| Formula | Symmetry | Functional | Remark | Mixing energy relative to GaAl5As6 and GaAl5P6 in the Pmm2 structure [meV/atom] |
|---|---|---|---|---|
| GaAl5As2P4 | Pm | DFT (r2SCAN) | doubtful: it includes the strain energy of another functional's geometry | 4.754 |
| GaAl5AsP5 | #25 | DFT-PBEsol | doubtful: it includes the strain energy of another functional's geometry | 4.956 |